Computed values

We ran r2SCAN+rVV10 on the (101) face of KNa$_2$BN$_2$ (I4/mmm, No. 139) and found that its surface energy is 0.63 J/m². When the (010) face of LaIn$_3$I$_6$ (P2$_1$/c, No. 14) is calculated with r2SCAN+rVV10 (remark: perhaps lowered by a distortion), the surface energy is 0.25 J/m². When the (11-22) surface of TlSnTe2 (P-3m1) is calculated with r2SCAN+rVV10, the surface energy is 0.40 J/m². When the (113) face of Zr$_3$NiGa$_3$ (C2/m, No. 12) (spin polarisation off) is calculated with r²SCAN, the surface energy is 1.83 J/m². When the (110) surface of CeB6 (Pm-3m) is calculated with r²SCAN, the surface energy is 1.95 J/m². When the (201) surface of Fe8Co2Si (C2/m) is calculated with r²SCAN, the surface energy is 2.58 J/m². We ran r²SCAN on the (110) face of quadruple perovskite YCu$_3$V$_4$O$_{12}$ and found that its surface energy is 1.22 J/m². When the (001) face of Hf$_8$N$_5$ (P$\bar{4}$m2, No. 115) is calculated with r²SCAN, the surface energy is 1.73 J/m². When the (1-11) surface of Cu2HgSnTe2S2 (P1) is calculated with r2SCAN+rVV10 (remark: may be polar), the surface energy is 0.46 J/m². We ran r²SCAN on the (100) face of NiGaAlO$_4$ (P4$_1$22, No. 91) and found that its surface energy is 1.96 J/m². When the (110) face of BaGa$_2$B$_2$O$_7$ (Cmcm, No. 63) is calculated with r²SCAN, the surface energy is 0.88 J/m². When the (100) surface of ReCo7Pd24 (Pm-3m) is calculated with r²SCAN, the surface energy is 1.75 J/m².